With RPBE//r²SCAN+rVV10, we obtain for the reaction Ti* + 2 GaCl3(g) → [2 Ga in Ti's place, with 2 Cl adsorbed]* + TiCl4(g) at a top Ti atom (originally bonded to 5 O) on unmodified anatase TiO2(101) (cell area 1.55 nm²) (remark: not checked against measurements) an energy change of the conversion reaction of 0.26 eV.
Calculations on the reaction La* + SiF4(g) → [1 Si in La's place, with 1 F adsorbed]* + LaF3(g) at a top La atom (originally bonded to 6 O) on clean (0001) face of hexagonal-phase La2O3 (cell area 1.20 nm²) with RPBE//r²SCAN+rVV10 (remark: not checked against measurements) yield an energy change of the conversion reaction of 0.01 eV.